Computed values

hybrid DFT (HSE06) predicts that Li7SbS6 (R3, No. 146) has a calculated E_gap of 1.81 eV.
anisotropic Eliashberg theory in PBEsol gives Au2BeGaPb (P4/nmm, No. 129) a superconducting transition temperature from anisotropic Eliashberg theory of 4.7 K.
r2SCAN+rVV10 predicts that HoZrSb (I4/mmm) has a D_calc of 8.44 g/cc, a decomposition energy ΔEd (compound minus competing phases) of -17 meV per atom and a total density of states (TDOS) at EF of 0.96 per eV per atom.
optB86b-vdW gives TeSe5 (P2, No. 3) a calculated min. direct gap of 0.30 eV.
r2SCAN, averaged at 300 K predicts that AgBiSCl2 (Cmcm, No. 63) has an average effective mass of holes of 1.284 m_0.
DFT (r2SCAN) predicts that LiTlMoO4 (R3) (remark: without LO-TO splitting) has a top zone-centre optical mode of 929 cm^-1.
r2SCAN+rVV10 predicts that Rb3TaO4 (Pnma) has an average volume per atom of 21.6 Å³/atom.
r2SCAN, of the electrons alone, at long wavelengths gives Be2SiO4 (R-3, No. 148) an optical birefringence of 0.014 and an index of refraction (n) of 1.656. Measurements on Be2SiO4 (R-3) find a size of the birefringence of 0.016 (phenakite, single crystal, at 589 nm) and a refractive index of 1.66 (phenakite, at 589 nm, mean index).
DFT (r2SCAN) predicts that Li2BeCl4 (I-42m, No. 121) has an average volume per atom of 21.7 Å³/atom.
r2SCAN+rVV10 predicts that BaMnGe (P4/nmm, No. 129) has a D_calc of 5.59 g/cc, a decomposition energy ΔEd (compound minus competing phases) of -47 meV per atom, an E_coh of 3.80 eV per atom and a total density of states (TDOS) at EF of 0.12 per eV per atom.
r2SCAN+rVV10 predicts that PbW2O2Cl6 (Immm) has a D_calc of 5.98 g/cc, a decomposition energy ΔEd (compound minus competing phases) of 12 meV per atom, an E_coh of 4.54 eV per atom and a total density of states (TDOS) at EF of 0.20 per eV per atom.
r2SCAN, of the electrons alone, at long wavelengths gives WOBr3 (Immm, No. 71) an optical birefringence of 0.583 and an index of refraction (n) of 2.541.
a learned potential, Reuss's bound at 300 K, on a structure that the potential relaxed and DFT didn't predicts that Sc3Mo2Sn3Si (P63/mcm, No. 193) has a KR (300 K, MLIP) of 117.3 GPa.
r2SCAN+rVV10 predicts that Zr3Ge (I-42m, No. 121) has an average volume per atom of 20.9 Å³/atom.
r2SCAN+rVV10 gives TlH2SCl (Pmma, No. 51) a calculated min. direct gap of 3.18 eV.
DFT (r2SCAN) gives Li2BeO2 (P-3m1, No. 164) a total magnetic moment per atom of 0.00 μB per atom.
hybrid DFT (HSE06) predicts that 3R-CuAlO2 has a calculated E_gap of 3.49 eV.
r2SCAN+rVV10, from the optical spectrum gives Y2C2S (C2/m, No. 12) an ωp,intra of 4.73 eV.
r2SCAN+rVV10 predicts that CsBi2ClF6 (P-3m1, No. 164) has an enthalpy of formation of -2.56 eV per atom.
DFT (PBE) gives NaAgSn2Te3 (R3m) an enthalpy of formation of -0.35 eV per atom.
r2SCAN+rVV10 gives NaHSe (R3m, No. 160) a calculated E_gap of 3.19 eV.
r2SCAN+rVV10 gives CsHgAs (P63/mmc, No. 194) an enthalpy of formation of -0.46 eV per atom.
DFT (r2SCAN) gives YPaAl2C3 (P2/m) an enthalpy of formation of -0.47 eV per atom.
r2SCAN+rVV10 predicts that BaPb2Bi2 (R-3m, No. 166) has a D_calc of 8.50 g/cc, a decomposition energy ΔEd (compound minus competing phases) of 0 meV per atom, an E_coh of 3.18 eV per atom and a total density of states (TDOS) at EF of 0.039 per eV per atom.